Calculations on Cs2Mg3S4 (Ibam) with the study of doping limits (r²SCAN+rVV10, against HSE06's band edges) yield a p-type doping limit above the valence-band top of 0.86 eV and a n-type doping limit below the conduction-band bottom of 0.13 eV.